Simulation summary

VCr2Ga [No. 40]
functional: r2SCAN
elastic constant (C44): 73.1 GPa
elastic constant (C55): 70.6 GPa
elastic constant (C66): 90.3 GPa

BiGa3(BO3)4 [No. 155]
functional: r2SCAN
elastic constant (C11): 363 GPa
elastic constant (C12): 205 GPa
elastic constant (C13): 112 GPa
elastic constant (C33): 230 GPa
elastic constant (C44): 59.4 GPa
elastic constant (C14): 13.8 GPa

C3H10N10O [No. 2]
functional: r²SCAN+rVV10
elastic constant (C44): 8.2 GPa
elastic constant (C55): 8.1 GPa
elastic constant (C66): 7.6 GPa
elastic constant (C14): -0.8 GPa
elastic constant (C15): -2.1 GPa
elastic constant (C16): 0.1 GPa

PdCr2Se4 [No. 227]
functional: r2SCAN
elastic constant (C11): 87.4 GPa
elastic constant (C12): 77.9 GPa
elastic constant (C44): 24.8 GPa

MoPt2Zn [P4/mmm]
functional: r2SCAN
elastic constant (C11): 433 GPa
elastic constant (C12): 75.6 GPa
elastic constant (C13): 186 GPa
elastic constant (C33): 304 GPa
elastic constant (C44): 111 GPa
elastic constant (C66): 85.5 GPa

LaNiAl11 [C2/m]
functional: r2SCAN
elastic constant (C11): 157 GPa
elastic constant (C12): 55.6 GPa
elastic constant (C13): 67.3 GPa
elastic constant (C22): 174 GPa
elastic constant (C23): 71.3 GPa
elastic constant (C33): 101 GPa

Zr2Nb [No. 12]
functional: r2SCAN
elastic constant (C44): 30.0 GPa
elastic constant (C55): 35.5 GPa
elastic constant (C66): 38.5 GPa
elastic constant (C15): 0.7 GPa
elastic constant (C25): -1.3 GPa
elastic constant (C35): -3.3 GPa

SrNiGeN [No. 129]
functional: r2SCAN
elastic constant (C11): 153 GPa
elastic constant (C12): 75.0 GPa
elastic constant (C13): 71.2 GPa
elastic constant (C33): 199 GPa
elastic constant (C44): 41.7 GPa
elastic constant (C66): 67.9 GPa